First-principles data

Task: estimate the HSE06-D3(BJ)//r2SCAN+rVV10 result for the reaction Al(Me2amd)3* → Al vacancy + Al(Me2amd)3(g) (Me2amd = N,N'-dimethylacetamidinate) at a top Al atom (originally bonded to 4 F and 2 O) on amorphous-phase AlOF (in a rebuilt form of the surface, 1.39 nm² cell) (remark: not checked against measurements; a state may be metastable; one site of one small amorphous model).
Answer: desorption energy of the etching product 3.74 eV

Q: What does ωB97M-V//r2SCAN+rVV10 give for the reaction Hf(SCH3)* + 3 F* → Hf vacancy + HfF3(SCH3)(g) at a top Hf atom (originally bonded to 6 F) on (100) facet of HfF₄ (1.52 nm² cell) (remark: not checked against measurements)?
A: The desorption energy of the etching product is 4.00 eV.

Task: estimate the r2SCAN+rVV10 result for the reaction Hf(NMe2)2* + 2 Cl* → Hf vacancy + HfCl2(NMe2)2(g) at a top Hf atom (originally bonded to 4 O and 3 Cl) on chlorine-terminated m-HfO₂(1̄11) with a Cl surface density of 9.2 nm⁻² (1.31 nm² cell) (remark: not checked against measurements; includes the strain of a crowded layer; may include a rearrangement of the surface).
Answer: desorption energy of the etching product 1.79 eV

Task: estimate the HSE06-D3(BJ)//r2SCAN+rVV10 result for the reaction Ga(SCH3)2* + F* → Ga vacancy + GaF(SCH3)2(g) at a top Ga atom (originally bonded to 3 F and 2 O) on (010) surface of fluorinated β-Ga₂O₃, 11.6 F atoms/nm² (1.37 nm² cell) (remark: not checked against measurements; a state may be metastable; the surface is metastable, as it has a lower form).
Answer: desorption energy of the etching product 5.21 eV

Task: estimate the ωB97M-V//r2SCAN+rVV10 result for the reaction Al(TMEDA)* + 3 F* → AlF3(TMEDA)(g) (TMEDA = tetramethylethylenediamine) at the added Al atom (originally bonded to 5 F) on alpha-AlF₃ (011̄2) slab with one surplus AlF₃ formula unit on the surface (1.92 nm² cell) (remark: not checked against measurements).
Answer: desorption energy of the etching product 3.90 eV

Task: estimate the HSE06-D3(BJ)//r2SCAN+rVV10 result for the reaction In(py)2* + 3 F* → In vacancy + InF3(py)2(g) (py = pyridine) at a top In atom (originally bonded to 6 F) on InF3(01-12) (1.17 nm² cell) (remark: not checked against measurements; a state may be metastable; crowded by its periodic images).
Answer: desorption energy of the etching product 4.18 eV

Task: estimate the rev-vdW-DF2//r2SCAN+rVV10 result for the reaction Y(NMe2)3* → Y vacancy + Y(NMe2)3(g) at a top Y atom (originally bonded to 8 F) on (010) facet of YF₃ (1.66 nm² cell) (remark: not checked against measurements; a state may be metastable).
Answer: desorption energy of the etching product 3.61 eV

Q: What does RPBE//r2SCAN+rVV10 give for the reaction Zr(C2H5)2* + 2 F* → Zr vacancy + ZrF2(C2H5)2(g) at a top Zr atom (originally bonded to already come out onto the surface, 6.4 Å from its site, and has 6 F) on fluorinated m-ZrO₂(1̄11), F areal density 18.0 × 10¹⁴ cm⁻² (in a rebuilt form of the surface, 1.33 nm² cell) (remark: not checked against measurements; the surface has many rebuilt forms, and lower ones may exist; the surface is metastable, as it has a lower form)?
A: The desorption energy of the etching product is -0.14 eV.

Task: estimate the rev-vdW-DF2//r2SCAN+rVV10 result for the reaction Ga(HCOO)3* → Ga vacancy + Ga(HCOO)3(g) at a top Ga atom (originally bonded to 5 F) on fivefold-coordinated site on GaF₃(011̄2) (2.01 nm² cell) (remark: not checked against measurements; a state may be metastable).
Answer: desorption energy of the etching product 3.98 eV

Task: estimate the HSE06-D3(BJ)//r2SCAN+rVV10 result for the reaction Ni(acac)* + F* → Ni vacancy + NiF(acac)(g) at a top Ni atom (originally bonded to 5 F) on (110) facet of NiF₂ (1.20 nm² cell) (remark: not checked against measurements).
Answer: desorption energy of the etching product 4.96 eV

Task: estimate the r2SCAN+rVV10 result for the reaction Zr(CO)* + 4 F* → Zr vacancy + ZrF4(CO)(g) at a top Zr atom (originally bonded to 6 F) on β-ZrF₄(1̄11) slab (1.80 nm² cell) (remark: not checked against measurements).
Answer: desorption energy of the etching product 2.67 eV

Task: estimate the rev-vdW-DF2//r2SCAN+rVV10 result for the reaction Sn(acac)2* + 2 F* → Sn vacancy + SnF2(acac)2(g) at a top Sn atom (originally bonded to 5 O and 1 F) on fluorinated (110)-oriented rutile SnO₂ with a surface fluorine concentration of 9.3 atoms nm⁻² (1.29 nm² cell) (remark: not checked against measurements; a state may be metastable; sensitive to the slab's thickness).
Answer: desorption energy of the etching product 2.69 eV

Task: estimate the HSE06-D3(BJ)//r2SCAN+rVV10 result for the reaction AlI* + 2 F* → Al vacancy + AlF2I(g) at a top Al atom (originally bonded to 2 O and 2 F) on amorphous Al₂O₃ with 7.2 F/nm² (1.11 nm² cell) (remark: not checked against measurements; one patch of a glass that a learned potential made; the surface is metastable, as it has a lower form).
Answer: desorption energy of the etching product 3.28 eV

Q: What does r2SCAN+rVV10 give for the reaction Zn(dmae)2* + 2 H* (on O) → Zn vacancy holding 2 H + Zn(dmae)2(g) (dmae = 2-dimethylaminoethoxide) at a top Zn atom (originally bonded to 3 O) on bare wurtzite ZnO(10-10) (1.34 nm² cell) (remark: not checked against measurements; crowded by its periodic images)?
A: The desorption energy of the etching product is 4.69 eV.

Task: estimate the ωB97M-V//r2SCAN+rVV10 result for the reaction Mg(CO)* + 2 Cl* → Mg vacancy + MgCl2(CO)(g) at a top Mg atom (originally bonded to 5 Cl) on (101̄4) facet of MgCl₂ (1.56 nm² cell) (remark: not checked against measurements).
Answer: desorption energy of the etching product 3.39 eV

Task: estimate the r2SCAN+rVV10 result for the reaction Ni(NH3)* + 2 Cl* → NiCl2(NH3)(g) at the added Ni atom (originally bonded to 4 Cl) on NiCl₂(101̄4) with one added NiCl₂ unit (1.44 nm² cell) (remark: not checked against measurements).
Answer: desorption energy of the etching product 1.95 eV